| crystal | symmetry | system | functional | remark | energy of formation [eV] |
|---|---|---|---|---|---|
| NaAu2 | No. 227 | V_{Au}^{0}, 24-atom simulation cell, Na-rich chemical potentials | PET-MAD-S 1.6 (machine-learned potential) | - | 0.30 |
| CrVO3 | No. 161 | Vac_{V}^{0}, 40-site supercell, all Δμ = 0 relative to the elemental phases | DFT (PBEsol) | - | 3.27 |
| LaRh3B2 | No. 191 | V_{La}^{0}, 36-site supercell, all Δμ = 0 relative to the elemental phases | AM05 | doubtful: it includes the strain energy of another functional's geometry | 3.31 |
| W4GeSi7 | Amm2 | neutral Si vacancy (site 1 of 5), 24-atom cell, from the pure elements | PET-MAD-S 1.6 (machine-learned potential) | - | 1.72 |
| WO3 | Cmcm | neutral W vacancy, 32-atom cell, W-rich | SCAN | doubtful: it includes the strain energy of another functional's geometry | 13.98 |
| Si4CGe3 | No. 160 | V_{Si}^{0} (site 3 of 4), 32-site supercell, all Δμ = 0 relative to the elemental phases | PET-OMat-S (machine-learned potential) | - | 1.35 |
| In4GaP3As2 | Cm | neutral P interstitial, 30-atom cell, from the pure elements | PBE+D4 | doubtful: it includes the strain energy of another functional's geometry | 1.92 |
| ordered CdSe0.75S0.25 | No. 221 | V_{Se}^{0}, 32-site supercell, all Δμ = 0 relative to the elemental phases | DFT (PBEsol) | doubtful: it includes the strain energy of another functional's geometry | 1.98 |
| Ta2NbC3 | P-3m1 | neutral Ta-on-Nb antisite, 24-atom cell, from the pure elements | DFT (PBEsol) | - | -0.04 |
| zinc tin nitride | No. 160 | V_{Zn}^{0}, 28-site supercell, all Δμ = 0 relative to the elemental phases | LAK | doubtful: it includes the strain energy of another functional's geometry | 4.62 |
| ordered Cd0.5Zn0.5Se | No. 160 | V_{Se}^{0} (next to 1 Cd and 3 Zn), +2% biaxial strain in the (0001) plane (cubic {111}), 28-atom supercell, referenced to the pure elements | PET-OMat-S (machine-learned potential) | - | 2.91 |
| Ti2C | Fd-3m | neutral C vacancy, 24-atom cell, C-rich | DFT (PBE) | - | 3.04 |
| AgCuAl | Imm2 | neutral Cu vacancy, 27-atom cell, from the pure elements | r2SCAN+D4 | - | 0.42 |
| Ba3TiMoO8 | No. 160 | V_{Ba}^{0} (10-fold site), 26-site supercell, all Δμ = 0 relative to the elemental phases | DFT (PBEsol) | - | 9.17 |
| WS2 | P63/mmc | neutral S vacancy, 24-atom cell, S-rich | PET-OMAD-S+D3(BJ) (machine-learned potential) | - | 3.70 |
| Zr3GeO8 | No. 121 | V_{O}^{0} (4-fold site), 24-site supercell, all Δμ = 0 relative to the elemental phases | revPBE | - | 3.35 |
| ordered WGe0.75Si1.25 | No. 38 | Si_{W}^{0} (next to 2 Ge and 8 Si), 24-site supercell, all Δμ = 0 relative to the elemental phases | r2SCAN meta-GGA | - | 4.81 |
| calcite-type iron(III) borate | No. 167 | B_{Fe}^{0}, 40-site supercell, all Δμ = 0 relative to the elemental phases | r2SCAN meta-GGA | - | 0.65 |
| HfZrO4 | P-4m2 | neutral Zr vacancy, 24-atom cell, from the pure elements | DFT (PBE) | doubtful: it includes the strain energy of another functional's geometry | 15.69 |
| ordered Sn0.75Si0.25C | No. 215 | V_{C}^{0}, 32-site supercell, all Δμ = 0 relative to the elemental phases | r2SCAN meta-GGA | - | 2.03 |
| PbGe7 | No. 156 | V_{Pb}^{0}, 32-atom simulation cell, Ge-rich chemical potentials | DFT-LDA | doubtful: it includes the strain energy of another functional's geometry | 2.27 |
| ordered Hf0.5Zr0.5Se2 | - | V_{Hf}^{0} in a sheet, 36-site supercell, all Δμ = 0 relative to the elemental phases | DFT (PBEsol) | - | 7.32 |
| zinc monoxide | No. 136 | Li_{i}^{0}, in-plane strain: +3% biaxial, plane: (001), cell size: 32 atoms, μ_O at the O-rich limit | DFT (PBEsol) | - | -0.75 |
| SnGe3Si2N8 | No. 160 | V_{N}^{0} (next to 3 Ge and 1 Sn), 28-site supercell, all Δμ = 0 relative to the elemental phases | DFT (PBE) | doubtful: it includes the strain energy of another functional's geometry | 1.22 |